Boltzmann equation in r2SCAN+U predicts that LaCrO₄ [I4₁/amd, #141] (temperature: 600) has an average frequency-normalised phonon broadening at 600 K from r2SCAN+U Boltzmann transport calculations of 11.18 %.